At the r²SCAN+rVV10 level, Ti substituting for Nb (site 2 of 5) in Nb5CrCN5 (Pm) (1 in 10) (remark: not the ground state) shows a substitutional energy of -1.34 eV.
According to PBEsol, rhenium incorporated on the palladium sublattice (site 1 of 2) in alpha-Pd<sub>3</sub>Nb (site fraction 1/27) has a near-Fermi-level density of states (DOS, window half-width ≈ 0.4 eV) of 0.559 states/eV per atom.
At the r2SCAN level, Al<sub>4</sub>Mo<sub>9</sub>Nb<sub>3</sub> (No. 115) shows an a of 5.013 Å and a cell length c of 9.975 Å.
According to HSE06, HgSnS<sub>2</sub> (11-20) (No. 164) (slab thickness = 5.4 Å) has an electron affinity (EA) of 4.13 eV.